the interface between In0.5Al0.5P and the In0.5Ga0.5P(001) substrate was studied in HSE06 hybrid DFT, where its VBO (In0.5Al0.5P − In0.5Ga0.5P) equals -0.23 eV and its CBO (In0.5Al0.5P − In0.5Ga0.5P) equals 0.28 eV.